| Crystal | Space group | Case | Theory | Remark | Result |
|---|---|---|---|---|---|
| rhombohedral BiSb3SeTe5 | R3m | - | r2SCAN+D3(BJ) | - | heat of formation -0.2 eV/atom |
| GdFe2Si2 | I4/mmm | - | HSE06 | doubtful | volume per atom 15 Å³ per atom |
| rhombohedral ZnCd4S2Se3 | R3m | (0001)-plane biaxial strain: -1% | r2SCAN | - | calculated VBM–CBM gap 1.0 eV |
| MnCuZn6 | P4/mmm | -1% biaxial strain in the (001) plane | r2SCAN | without LO-TO splitting | maximum zone-center phonon frequency (no LO-TO splitting) 225 cm^-1 |